DFT-r2SCAN predicts that Li2SrMgCl6 (R3) has a cell volume per atom of 22.8 Å³ per atom.